Calculated properties

Q: What does PBE give for a neutral cobalt interstitial (Co_i) in cobalt silicide CoSi2 in I4/mmm (biaxial ε_∥ = -1.2% on (001), 24 atoms/cell)?
A: The mean density of states in a window of roughly ±0.4 eV centred on E_F is 0.351 states/eV per atom.

Q: What does PBE+D3(BJ) give for α-SnO?
A: The mean density of states in a window of roughly ±0.4 eV centred on E_F is 0.046 states/eV per atom.

Q: What does PBE+SOC give for the Ni-Cu-Au compound NiCu2Au in P2/m?
A: The mean density of states in a window of roughly ±0.4 eV centred on E_F is 0.599 states/eV per atom.

Q: What does r²SCAN+rVV10 give for Hf2Ti2AlN3 in P63/mmc?
A: The mean density of states in a window of roughly ±0.4 eV centred on E_F is 0.265 states/eV per atom.

Task: estimate the LDA result for Hf2CO in R-3m.
Answer: mean density of states in a window of roughly ±0.4 eV centred on E_F 0.267 states/eV per atom

Task: estimate the LAK result for a neutral carbon interstitial defect (C_i) in tantalum tungsten nitride TaW3N4 in C2 (24-atom supercell).
Answer: mean density of states in a window of roughly ±0.4 eV centred on E_F 0.350 states/eV per atom

Task: estimate the PBEsol result for a neutral gadolinium vacancy (V_Gd) in NaCl-type GdS (32-atom supercell) (remark: not the ground state).
Answer: mean density of states in a window of roughly ±0.4 eV centred on E_F 0.854 states/eV per atom, DOS spin polarization near E_F -64.71 %, total magnetic moment per cell 102.2 μB and maximum local spin moment 6.775 μB

Q: What does PBEsol give for a neutral tungsten vacancy (V_W) in hafnium tungsten carbide HfWC in P3m1 (27-atom supercell)?
A: The mean density of states in a window of roughly ±0.4 eV centred on E_F is 0.497 states/eV per atom.